Computed values

[PET-OMat-S (machine-learned potential)] Ga1 In2 P2 Sb1 (#44): isotropic shear modulus μ (Hill approximation) = 30.70 GPa, Hill-averaged Young's modulus = 77.23 GPa, Poisson's ratio (Voigt–Reuss–Hill average) = 0.258, Vickers hardness (empirical model) = 4.635 GPa, speed of sound (longitudinal, polycrystalline) = 4.392 km s⁻¹, isotropic aggregate VS = 2.508 km s⁻¹
[PET-OMat-S (machine-learned potential)] Co1 Cu1 Fe1 Ge2 (#51): isotropic shear modulus μ (Hill approximation) = 76.95 GPa, Hill-averaged Young's modulus = 196.9 GPa, Poisson's ratio (Voigt–Reuss–Hill average) = 0.279, speed of sound (longitudinal, polycrystalline) = 5.521 km s⁻¹, isotropic aggregate VS = 3.055 km s⁻¹, ΘD (elastic) = 430.6 K
[PET-OMat-S (machine-learned potential)] Co1 Ni7 (#225): isotropic shear modulus μ (Hill approximation) = 95.26 GPa, Hill-averaged Young's modulus = 245.7 GPa, C11 = 272.5 GPa, C12 = 155.8 GPa, C44 = 132.3 GPa, maximum zone-centre vibrational frequency of the computational cell = 298.2 cm⁻¹
[PET-MAD-S 1.6 (machine-learned potential)] ordered Mg0.25Hg0.75S0.25Te0.75 (#38): isotropic shear modulus μ (Hill approximation) = 11.05 GPa, Hill-averaged Young's modulus = 30.37 GPa, maximum zone-centre vibrational frequency of the computational cell = 267.4 cm⁻¹, Poisson's ratio (Voigt–Reuss–Hill average) = 0.374, speed of sound (longitudinal, polycrystalline) = 2.874 km s⁻¹, isotropic aggregate VS = 1.291 km s⁻¹
[PET-OMAD-S (machine-learned potential)] Ca2MgAu (P4/mmm): isotropic shear modulus μ (Hill approximation) = 17.48 GPa, Hill-averaged Young's modulus = 45.01 GPa, C11 = 58.59 GPa, C12 = 27.91 GPa, C13 = 28.94 GPa, C33 = 37.39 GPa
[PET-OMAD-S (machine-learned potential)] Ag2 Ge1 Se1 Te2 (#36): isotropic shear modulus μ (Hill approximation) = 12.03 GPa, Hill-averaged Young's modulus = 33.16 GPa, Poisson's ratio (Voigt–Reuss–Hill average) = 0.378, speed of sound (longitudinal, polycrystalline) = 3.179 km s⁻¹, isotropic aggregate VS = 1.409 km s⁻¹, ΘD (elastic) = 155.1 K
[PET-OMat-S (machine-learned potential)] Pt6Cu3NiAl6 (I4mm): isotropic shear modulus μ (Hill approximation) = 49.92 GPa, Hill-averaged Young's modulus = 134.2 GPa, maximum zone-centre vibrational frequency of the computational cell = 403.7 cm⁻¹, ΔE_mix vs. P4mm Pt3Cu2Al3 and P4mm Pt3Ni2Al3 = -14.94 meV atom⁻¹, Poisson's ratio (Voigt–Reuss–Hill average) = 0.344, speed of sound (longitudinal, polycrystalline) = 4.296 km s⁻¹
[PET-OMat-S (machine-learned potential)] Ga2 P1 Zr6 (#189): isotropic shear modulus μ (Hill approximation) = 58.57 GPa, Hill-averaged Young's modulus = 149.9 GPa, C11 = 191.7 GPa, C12 = 70.12 GPa, C13 = 84.50 GPa, C33 = 160.9 GPa
[PBEsol] K1 O4 Se1 (#2): isotropic shear modulus μ (Hill approximation) = 8.67 GPa, Hill-averaged Young's modulus = 22.18 GPa, maximum zone-centre vibrational frequency of the computational cell = 924.5 cm⁻¹, Poisson's ratio (Voigt–Reuss–Hill average) = 0.279, speed of sound (longitudinal, polycrystalline) = 3.135 km s⁻¹, isotropic aggregate VS = 1.736 km s⁻¹
[PET-OMat-S (machine-learned potential)] In1 Sr1 Zn2 (#160): isotropic shear modulus μ (Hill approximation) = 20.08 GPa, Hill-averaged Young's modulus = 51.24 GPa, C11 = 74.80 GPa, C12 = 30.15 GPa, C13 = 21.57 GPa, C33 = 53.62 GPa
[HSE06] ordered Cs0.5K0.5TlSe2 (#97): isotropic shear modulus μ (Hill approximation) = 9.53 GPa, Hill-averaged Young's modulus = 24.26 GPa, ΔE_mix vs. I4/mcm KTlSe2 and I4/mcm CsTlSe2 = 10.57 meV atom⁻¹, Poisson's ratio (Voigt–Reuss–Hill average) = 0.274, speed of sound (longitudinal, polycrystalline) = 2.327 km s⁻¹, isotropic aggregate VS = 1.299 km s⁻¹
[PET-OMAD-S (machine-learned potential)] Y5 Zn1 (#123): isotropic shear modulus μ (Hill approximation) = 25.50 GPa, Hill-averaged Young's modulus = 63.47 GPa, C11 = 73.48 GPa, C12 = 19.03 GPa, C13 = 32.04 GPa, C33 = 59.21 GPa
[PET-OMat-S (machine-learned potential)] Pd5 S1 (#2): isotropic shear modulus μ (Hill approximation) = 40.86 GPa, Hill-averaged Young's modulus = 112.1 GPa, Poisson's ratio (Voigt–Reuss–Hill average) = 0.371, speed of sound (longitudinal, polycrystalline) = 4.402 km s⁻¹, isotropic aggregate VS = 1.991 km s⁻¹, ΘD (elastic) = 270.1 K
[PBEsol] O5 Se1 Sn1 (#15): isotropic shear modulus μ (Hill approximation) = 26.72 GPa, Hill-averaged Young's modulus = 68.98 GPa, maximum zone-centre vibrational frequency of the computational cell = 878.3 cm⁻¹, Poisson's ratio (Voigt–Reuss–Hill average) = 0.291, speed of sound (longitudinal, polycrystalline) = 4.453 km s⁻¹, isotropic aggregate VS = 2.419 km s⁻¹
[r2SCAN] Ba2HgAsBi (Cmc21): isotropic shear modulus μ (Hill approximation) = 17.42 GPa, Hill-averaged Young's modulus = 44.57 GPa, Poisson's ratio (Voigt–Reuss–Hill average) = 0.279, speed of sound (longitudinal, polycrystalline) = 2.856 km s⁻¹, isotropic aggregate VS = 1.580 km s⁻¹, ΘD (elastic) = 158.5 K
[PET-OMat-S (machine-learned potential)] As1 Ga2 In1 Sb2 (#44): isotropic shear modulus μ (Hill approximation) = 26.26 GPa, Hill-averaged Young's modulus = 66.05 GPa, Poisson's ratio (Voigt–Reuss–Hill average) = 0.257, Vickers hardness (empirical model) = 3.966 GPa